{"compound": "trigonal Hf1 S7 Se1 Sn3", "space_group": "P3m1", "method": "rev-vdW-DF2", "calculated smallest direct gap [eV]": 1.210}